Formula  Symmetry  System  Theory  Remark  Electron affinity χ [eV]
TeAsCl  P3m1  free-standing 2D crystal, 1L  r²SCAN+D3(BJ)  doubtful  3.5